DFT results

A C atom (in a molecule with no bond to the surface; bonded to 3 H and N; one of 4 alike) of intact adsorbed Mo(NtBu)2(NMe2)2 on β-Si3N4(0001) with 6.0 NH2 and 6.0 NH per nm² (coverage 0.67 per nm²) was studied in HSE06 ΔSCF on r²SCAN+rVV10 geometries (remark: not checked against measurements), where its ΔE$_B$(C 1s) vs. C bonded to 3 H and N in gas-phase Mo(NtBu)2(NMe2)2 equals -0.88 eV.
A C atom (in a molecule with no bond to the surface; bonded to N and 3 C; one of 2 alike) of intact adsorbed Mo(NtBu)2(NMe2)2 on (101) surface of α-cristobalite SiO$_2$ bearing 2.4 trimethylsiloxy and 2.4 OH groups per square nanometer (0.61 nm⁻² coverage) was studied in PBEsol ΔSCF on r²SCAN+rVV10 geometries (remark: not checked against measurements; one of several forms of this termination), where its core-level C 1s binding-energy shift (relative to C bonded to N and 3 C in gaseous Mo(NtBu)2(NMe2)2) equals -0.73 eV.
A C atom (bonded to 3 H and Pt, and to Hf of the surface) of intact adsorbed Pt(MeCp)Me3 on clean monoclinic HfO$_2$($\bar{1}$11) slab (0.76 nm⁻² coverage) was studied in HSE06 ΔSCF on r²SCAN+rVV10 geometries (remark: not checked against measurements), where its core-level C 1s binding-energy shift (relative to C bonded to 3 H and Pt in gaseous Pt(MeCp)Me3) equals 0.15 eV.
Within HSE06 ΔSCF on r²SCAN+rVV10 geometries, a C atom (in C4H12NSi; bonded to 3 H and C; one of 2 alike) of the adsorbed product of the step O-H* + SiH2(NEt2)2 → O-SiH2(NEt2)* + HNEt2 on chlorine-passivated α-Al$_2$O$_3$(0001), 5.1 terminal Cl + 5.1 bridging OH per nm² (0.73 nm⁻² coverage) (remark: not checked against measurements; the product may have lower forms) is found to have a C 1s XPS binding-energy shift relative to C bonded to 3 H and C in gaseous bis(diethylamino)silane (BDEAS) of 0.41 eV.
Within r²SCAN ΔSCF on r²SCAN+rVV10 geometries, a C atom (in CO; bonded to O, and to Ir of the surface) of reacted Cr(CO)6 (split into C4CrO4 (on Ir), CO2 (with O from the slab, with no bond to the surface) and CO (on Ir)) on Ir(111) with one fcc-bound O atom per four top-layer Ir atoms (2×2 periodicity) (0.98 nm⁻² coverage) (remark: not checked against measurements; other products may be lower) is found to have a C 1s BE shift (adsorbate-free surface WF added, ref. C bound to O and Cr in Cr(CO)$_6$ gas) of -1.73 eV, an initial-state part of the C 1s shift (relative to C bonded to O and Cr in gaseous Cr(CO)6, after adding the adsorbate-free surface's work function) of 0.78 eV and a final-state (screening) part of the C 1s shift (relative to C bonded to O and Cr in gaseous Cr(CO)6, after adding the adsorbate-free surface's work function) of -2.51 eV.
Within PBEsol ΔSCF on r²SCAN+rVV10 geometries, a C atom (bonded to 2 H, N and C; one of 3 alike) of intact adsorbed NEt3 on hydroxylated monoclinic ZrO2(-111), with 4.5 bridging OH per nm² (coverage 0.75 per nm²) (remark: not checked against measurements) is found to have a core-level C 1s binding-energy shift (relative to C bonded to 2 H, N and C in gaseous NEt3) of -0.73 eV.